When Pt2Pd3Cu [P4/mmm] (-0.8% [100] uniaxial strain) is calculated with DFT-PBEsol, the V/N is 14 Å³/atom.

We ran PET-OMat-S (machine-learned potential) on Mn2HgGa [P4/mmm] and found that its lowest Γ-point phonon frequency excluding acoustic modes (imaginary reported as negative) is 93.36 cm⁻¹.

We ran DFT (r2SCAN) on Fe5CoRh2 [P4/mmm] (remark: doubtful: it includes the strain energy of another functional's geometry) and found that its ΔE vs. I4/mmm order is -5.863 meV/atom.

We ran evGW0@PBEsol on Ba2GeSe2S2 [P2_1/m] and found that its calculated band gap is 3.3 eV.

We ran hybrid DFT (HSE06) on Pd5NiGe4 [Pm] (+1.5% [100] uniaxial strain) and found that its density of states N(E) averaged over approximately EF ± 0.2 eV is 0.154 states/eV per atom, its strain-induced change in total energy is 1.182 meV/atom and its σ (uniaxial, tension positive) is 1.599 GPa.

We ran MACE-MPA-0 (machine-learned potential) on Co4PdCu [Cm] and found that its bulk elastic modulus is 182 GPa.

When NbRu2Al3 [P4/mmm] is calculated with RPA@r2SCAN, the E_form is -0.5 eV atom⁻¹.

When Sc6AsN5 [P31m] is calculated with DFT (r2SCAN), the calculated band gap is 2.1 eV.